Bi3SbSe3Te3 [Cm], Sn substituting for Bi (site 1 of 3), 1 in 12 | rVV10 | substitution energy E_sub: 0.2 eV
Cu3VSe4 [P-43m], Ni substituting for Cu, 1 in 12 | LDA (remark: doubtful: it includes the strain energy of another functional's geometry) | substitution energy E_sub: 0.4 eV
Fe6Pt2PdNi [No. 99] | r²SCAN | DOS near EF (about ±0.4 eV): 0.651 states/eV per atom | spin polarization near the Fermi level: -60.00 % | Hill shear modulus: 52.32 GPa | Young's modulus (Voigt–Reuss–Hill average): 143.6 GPa | single-crystal elastic constant C11: 268.4 GPa | single-crystal elastic constant C12: 138.9 GPa
Pt2Te3 [No. 12], W_Pt center (next to 3 Pt and 3 Te), 1-in-12 replacement | r2SCAN+rVV10 | substitution energy E_sub: 2.0 eV
Mg3Y3Rh2Zn [P-62m] | r2SCAN+D3(BJ) | calculated electronic band gap: 0.0 eV
SrLa2 [I4/mmm] | AM05 (remark: without LO-TO splitting) | highest-frequency Γ mode without LO–TO splitting: 111 cm-1
MgScGaSe4 [No. 16] | LDA | bulk modulus: 36 GPa
YAg8(110) surface [No. 139], 6.2 Å thick film | r²SCAN | average distance from each atom to its closest neighbor: 2.919 Å | distance between the top and bottom atomic planes of the slab: 4.274 Å | minimum atomic pair distance r_min: 2.881 Å
orthorhombic WP2, S_P center (4-fold site), 1-in-24 replacement | GGA-PBEsol | DOS near EF (about ±0.4 eV): 0.185 states/eV per atom
Pt2CuGa(100) surface [No. 139], 9.9 Å thick film | MS-PBEl | work function: 4.9 eV
LaCu2GeSi [No. 107], Bi_Si center, 1-in-5 replacement | r2SCAN+SOC | DOS near EF (about ±0.4 eV): 0.243 states/eV per atom
La2Pt4InSi3 [P-4m2], neutral Si vacancy (4-fold site), 30-atom cell, from the pure elements | HSE06 (remark: doubtful: it includes the strain energy of another functional's geometry) | defect formation enthalpy ΔHf: 1.6 eV